bare silicon (001) surface with a 2×1 reconstruction, band of the bend of SiH bonded to two Cl and Ge (the lower in wavenumber of 2 such; one mode per cell) at the reacting site after the step SiH2Cl2(g) → SiHCl2* + H* (at the two atoms of one dimer (bare Si and bare Ge)), 2.4 nm² surface cell / r2SCAN+rVV10 (remark: not checked against measurements; the product may have lower forms) / surface-normal component of the infrared intensity per cell 81 km/mol
SiH₃CH₃* → SiH₂CH₃* + H* elementary reaction on Si-terminated MnP-type RhSi ((011) facet, axes b < a < c) with an F precoverage of 10.1 per nm², supercell area of 1.58 nm² / harmonic transition-state theory on rev-vdW-DF2 (remark: this method missed its lab check on clean surfaces' barriers; the surface itself rearranges; the layer rearranges into a lower form than its reference; the layer has a lower arrangement that the search missed; counts from the reactant's rearranged layer; may include a further rebuilding of the surface; the barrier may be too low, as DFT didn't follow the whole path) / log10 of the forward rate constant in s⁻¹ at 200 °C 11.4 / log10 of the forward rate constant in s⁻¹ at 300 °C 11.6 / log10 of the forward rate constant in s⁻¹ at 400 °C 11.6